Computed values

Al2Ga8IrRh (I422, #97); rev-vdW-DF2; DOS within ~0.4 eV of E_F 0.357 states/eV per atom
I4SeTl2(101) surface (I4/mmm, #139), 17.6 Å slab; r²SCAN+SOC; VBM depth below vacuum 5.41 eV